Within r²SCAN molecular dynamics, the recoil ejection of HfF from the surface of a-HfO2 with each replaced O exchanged for 2 F, 2.5 per nm², starting from the bare surface (single trajectory, E_recoil = 17.96 eV, HfF with its bridging ligands kicked collectively along the outward normal, 3 Hf–O + 3 Hf–F + 1 F–Hf bonds to the surface, Hf depth 2.83 Å below the top atom, cell area 1.19 nm², 0 K) (remark: may be off, as the trajectory didn't conserve energy well; a learned potential made the glass) is found to have a θ of ejected HfF4 (from the normal, on clearing the surface) of 18 °, an in-plane centre-of-mass kinetic energy of the HfF4 group as it comes free of 0.12 eV, an internal kinetic energy E_kin,int of HfF4 on clearing the surface of 2.73 eV, a substrate kinetic energy as HfF4 escapes from the surface of 3.46 eV and a max atomic displacement (slab atoms, at the time of HfF4 escape) of 0.83 Å.